{"compound": "ScBi2SbSe6", "space_group": "Cm, no. 8", "system": "nanosheet, 1L", "method": "r2SCAN+D3(BJ)", "CBM effective mass [mₑ]": 0.23}